Formula & Space group & System & Functional & Result \\
\hline
Pb$_2$NCl & #166 & pressurized to 3 GPa & DFT (r2SCAN) & DOS near E$_F$ (about ±0.2 eV) 0.098 states/eV per atom \\
SnCuAg$_2$ & #25 & +1.5% shear deformation between [001] and [100] & rev-vdW-DF2 & DOS near E$_F$ (about ±0.2 eV) 0.256 states/eV per atom \\
ZrTi3NbN5 & I4mm & -1.5% biaxial strain in the (001) plane & PW91 & DOS near E$_F$ (about ±0.2 eV) 0.367 states/eV per atom \\
B2 RuTi & #221 & pressurized to 4 GPa & DFT (r2SCAN) & DOS near E$_F$ (about ±0.2 eV) 0.233 states/eV per atom; average electron speed at the Fermi level 7.120 10⁵ m/s \\
GaInY2As4 & P4/mmm & - & LAK & DOS near E$_F$ (about ±0.2 eV) 0.351 states/eV per atom \\
Zr$_2$HfCN$_2$ & #156 & uniaxial [0001] strain of +2.4% & DFT (PBEsol) & DOS near E$_F$ (about ±0.2 eV) 0.281 states/eV per atom; E$_{strained}$ − E$_{unstrained}$ 7.861 meV atom⁻¹; longitudinal stress in uniaxial tension (+) or compression (−) 8.810 GPa \\
CrWHf$_2$N$_2$ & #99 & - & DFT (r2SCAN) & DOS near E$_F$ (about ±0.2 eV) 0.382 states/eV per atom \\
SnBi2Se2S & Imm2 & +1% uniaxial strain along [010] & DFT (PBE) & DOS near E$_F$ (about ±0.2 eV) 0.460 states/eV per atom; E$_{strained}$ − E$_{unstrained}$ 0.517 meV atom⁻¹; longitudinal stress in uniaxial tension (+) or compression (−) 0.714 GPa \\
PdPtSi$_2$ & #31 & - & DFT (r2SCAN) & DOS near E$_F$ (about ±0.2 eV) 0.212 states/eV per atom \\
CuTa & #166 & (0001) in-plane biaxial strain of +2.25% & DFT (PBE) & DOS near E$_F$ (about ±0.2 eV) 0.762 states/eV per atom; average electron speed at the Fermi level 5.034 10⁵ m/s \\
Ir$_3$Ru$_7$ & #187 & - & DFT (PBEsol) & DOS near E$_F$ (about ±0.2 eV) 0.843 states/eV per atom \\
Ni6AuHg & P-6m2 & +0.75% biaxial strain in the (11-20) plane & DFT (PBEsol) & DOS near E$_F$ (about ±0.2 eV) 1.418 states/eV per atom; degree of spin polarisation around E$_F$ -65.76 %; maximum site-projected spin moment 0.416 μB; E$_{strained}$ − E$_{unstrained}$ 1.062 meV atom⁻¹; mean in-plane normal stress in the tension-positive convention 1.995 GPa \\